Calculated properties

## Co3PdO6 (#10), gap: own, wavelength: 365, period: 100, width: 30, height: 150
Meep, on r2SCAN results
wire grid polarizer contrast ratio at 365 nm: 19.6 dB
WGP transmittance at 365 nm: 67 %